Computed values

Compound; System; Method; Shortest O–Ir bond length between adsorbate and surface [Å]; Maximum C–H bond distance in the adsorbate [Å]; d(C–O) in the adsorbate [Å]
CH3O on MeCp-covered Ir(111) (MeCp coverage 1.9 nm⁻²); 1.61 nm² cell; rev-vdW-DF2; 2.02; 1.12; 1.40